Computed values

Na2CuCoF7 (C2/c), transition: Néel by HSE06 fit to orders => MFA antiferromagnetic ordering temperature T_N by total-energy mapping with the HSE06 hybrid functional 116 K, Weiss temperature θ from exchange constants fitted to HSE06 spin-configuration energies -27 K, magnon bandwidth from HSE06 energy mapping 71 meV, spin-wave velocity (HSE06, total-energy mapping) 5.1 km/s
MoMn3C2 (P-3m1) by r2SCAN => bulk modulus B 113 GPa
NaPdZn (P4/nmm) by r2SCAN => density 4.98 g/cm^3, E_coh 2.60 eV atom⁻¹, DOS(EF) 0.285 per eV per atom
LiCdBi (F-43m) by r²SCAN+rVV10 => net magnetization 0.00 μ_B/atom